Simulation summary

crystal	system	method	remark	force constant k of the C–In stretch (4 nearest In atoms) [eV/Å²]
InAs	carbon incorporated on the arsenic sublattice, charge -1	DFT (r2SCAN)	the host's gap nearly or wholly closes in this functional	6.5